DFT results

With HSE06 hybrid DFT, we obtain for Mg in an interstitial position in zinc blende GaP (space group F-43m) a nearest-neighbour distance d_NN of Mg (neighbour: P), charge +2 of 2.41 Å and a nearest-neighbour distance d_NN of Mg (neighbour: P), charge 0 of 2.39 Å. With r2SCAN meta-GGA, we obtain for Mg in an interstitial position in zinc blende AlP a nearest-neighbour distance d_NN of Mg (neighbour: P), charge +2 of 2.40 Å.